formula, symmetry, functional, remark, unit-cell parameter a [angstrom], length of lattice vector b [angstrom], lattice parameter c [angstrom], angle between the b and c axes [degrees], beta [degrees], "unit cell angle ∠(a, b) [degrees]"
ZnMoO4, P-1, RPBE, it relaxed far from the starting structure, 7.159, 8.644, 10.208, 99.92, 105.58, 102.48